{"compound": "diamond-cubic Ge", "space_group": "Fd-3m", "system": "Li on Ge's site", "method": "HSE06", "nearest-neighbour Li–Ge distance, charge state -1 [Å]": 2.32, "distance of the Li atom from the lattice site, charge -1 [Å]": 0.32, "nearest-neighbour Li–Ge distance, charge state -2 [Å]": 2.32, "distance of the Li atom from the lattice site, charge -2 [Å]": 0.34, "nearest-neighbour Li–Ge distance, charge state -3 [Å]": 2.26, "distance of the Li atom from the lattice site, charge -3 [Å]": 0.32}